Computed values

Compound, Symmetry, System, Theory, Remark, Result
low-cristobalite SiO₂ (101) facet terminated by single silanols at 4.9/nm², -, "C atom (in C8H11O2Si; bonded to H and 2 C; one of 5 alike) of the adsorbed product of the step O-H* + SiPh(OMe)3 → O-SiPh(OMe)2* + MeOH, coverage 0.61 per nm²", r²SCAN+rVV10, the product may have lower forms, C–H bond length 1.08 Å; r(C-C) 1.39 Å; z − z(top heavy atom of the adsorbate-free surface) 4.5 Å
Si(100)-(2×1):H with H–Si–Si–H dimers, -, "C atom (in C4H10Al; bonded to 2 H, C and Al; one of 2 alike) of the adsorbed product of the step Si-H* + AlEt3 → Si-AlEt2* + C2H6, coverage 0.85 per nm²", r²SCAN+rVV10, the product may have lower forms, C–H bond length 1.10 Å; r(C-C) 1.53 Å; C–Al bond length 1.96 Å; z − z(top heavy atom of the adsorbate-free surface) 2.6 Å
clean RuAl(110) surface, -, "C atom (in C14H17Ru; bonded to 3 H and C; one of 2 alike) of reacted Ru(EtCp)2 (split into C14H17Ru (on Al and Ru) and H (on Ru)), coverage 1.00 per nm²", r²SCAN+rVV10, other products may be lower, C–H bond length 1.09 Å; r(C-C) 1.53 Å; z − z(top heavy atom of the adsorbate-free surface) 4.0 Å
β-Si3N4(0001) with 6.0 NH2 and 6.0 NH per nm², -, "C atom (bonded to 3 H and C; one of 4 alike) of intact adsorbed Hf(OEt)4, coverage 0.67 per nm²", r²SCAN+rVV10, -, C–H bond length 1.09 Å; r(C-C) 1.52 Å; z − z(top heavy atom of the adsorbate-free surface) 3.6 Å
gaseous (tert-butylimido)tris(ethylmethylamido)tantalum (Ta(NtBu)(NEtMe)3), -, "C atom (bonded to 3 H and C; C-C 1.53 Å; one of 3 alike), isolated molecule", r²SCAN+rVV10, -, C–H bond length 1.09 Å
bare Mo(110), -, "C atom (bonded to H, 2 C and Co; one of 5 alike) of intact adsorbed CoCp2, coverage 0.89 per nm²", r²SCAN+rVV10, "partly dissociated, with a bond stretched by over 18%", C–H bond length 1.08 Å; min. C-C bond distance 1.42 Å; C-C bond length (max) 1.47 Å; C–Co bond length 2.14 Å; z − z(top heavy atom of the adsorbate-free surface) 2.8 Å
0.25 ML O(fcc)/Ir(111)-(2×2), -, "C atom (in C2H5; bonded to 2 H and C, and to O of the surface) of reacted AlEt3 (split into C4H10Al (on Ir and O) and C2H5 (on O)), coverage 0.98 per nm²", r²SCAN+rVV10, other products may be lower, C–H bond length 1.10 Å; r(C-C) 1.51 Å; C–O(surf) bond length 1.43 Å; z − z(top heavy atom of the adsorbate-free surface) 1.9 Å
(1̄11)-oriented monoclinic HfO₂ after surface hydroxylation (2.3 × 10¹⁴ terminal and 2.3 × 10¹⁴ bridging OH groups/cm²), -, "C atom (bonded to H, 2 C and Mg, and to Hf of the surface) of intact adsorbed MgCp2, coverage 0.76 per nm²", r²SCAN+rVV10, "partly dissociated, with a bond stretched by over 18%", C–H bond length 1.08 Å; r(C-C) 1.43 Å; C–Mg bond length 2.41 Å; C–Hf(surf) bond length 2.74 Å; z − z(top heavy atom of the adsorbate-free surface) 0.9 Å
clean TiN(100) surface, -, "C atom (bonded to 2 H and 2 C) of intact adsorbed Si(nPr)Cl3, coverage 0.86 per nm²", r²SCAN+rVV10, "at best metastable, as a reacted form is lower; a bond of the surface opens", C–H bond length 1.10 Å; min. C-C bond distance 1.52 Å; C-C bond length (max) 1.53 Å; z − z(top heavy atom of the adsorbate-free surface) 2.9 Å
bare Ru(0001), -, "C atom (in CH3Zn; bonded to 3 H and Zn) of reacted ZnMe2 (split into CH3Zn (on Ru) and CH3 (on Ru)), coverage 0.99 per nm²", r²SCAN+rVV10, other products may be lower, C–H bond length 1.09 Å; C–Zn bond length 1.94 Å; z − z(top heavy atom of the adsorbate-free surface) 4.1 Å
clean m-ZrO₂(1̄11), -, "C atom (bonded to 3 H and C; one of 2 alike) of intact adsorbed acetylacetone (enol), coverage 0.75 per nm²", r²SCAN+rVV10, "at best metastable, as a reacted form is lower", C–H bond length 1.09 Å; r(C-C) 1.50 Å; z − z(top heavy atom of the adsorbate-free surface) 2.4 Å
hydroxyl-terminated α-Al₂O₃(0001) at a bridging OH coverage of 15.3 nm⁻², -, "C atom (in C4H10AlO; bonded to H, O and 2 C) of the adsorbed product of the step O-H* + AlMe2(OiPr) → O-AlMe(OiPr)* + CH4, coverage 0.73 per nm²", r²SCAN+rVV10, the product may have lower forms, C–H bond length 1.10 Å; C–O bond length 1.41 Å; r(C-C) 1.52 Å; z − z(top heavy atom of the adsorbate-free surface) 3.4 Å
clean Cu(111), -, "C atom (in C4H13AlN; bonded to 2 H, N and C) of reacted AlH3(NEtMe2) (split into C4H13AlN (on Cu) and H (on Cu)), coverage 1.14 per nm²", r²SCAN+rVV10, other products may be lower, C–H bond length 1.10 Å; C–N bond length 1.50 Å; r(C-C) 1.51 Å; z − z(top heavy atom of the adsorbate-free surface) 3.3 Å
bare Rh(111), -, "C atom (in C6H5CoO; bonded to H, 2 C and Co; one of 5 alike) of the adsorbed product of the step CoCp(CO)2 → Co(C5H5)(CO)* + CO*, coverage 1.01 per nm²", r²SCAN+rVV10, the product may have lower forms, C–H bond length 1.08 Å; r(C-C) 1.42 Å; C–Co bond length 2.05 Å; z − z(top heavy atom of the adsorbate-free surface) 4.0 Å
h-BN, P6₃/mmc, "C_N-Hᵢ pair, at the measured lattice, charge 0, C3v symmetry", DFT-r2SCAN, -, d(C–H) at the defect 1.108 Å; net spin magnetic moment 0 μB